Computed values

bilayer of BiTeCl (Te-Bi-Cl from the bottom) on BiTeCl (Cl-Bi-Te from the bottom) with its upper layer shifted 1/6 of the cell's long diagonal from AcB BcA stacking, sites lettered from the bottom, anions in capitals, AcB CaB is at 1/3 by r2SCAN+rVV10 (remark: not checked against measurements) -> energy relative to AcB CaB stacking 63.80 meV per unit cell, vertical distance between the nearest atomic planes of adjacent layers 3.813 Å, potential step (top vacuum minus bottom vacuum) -4.3 mV
bilayer of SnSSe (S-Sn-Se from the bottom) on SnSSe (Se-Sn-S from the bottom) midway between AcB CaB and AcB AbC stacking, bottom-up stacking notation, uppercase anions by optB86b-vdW (remark: not checked against measurements; sensitive to the choice of valence shells) -> energy relative to AcB CaB stacking 22.31 meV per unit cell, vertical distance between the nearest atomic planes of adjacent layers 3.028 Å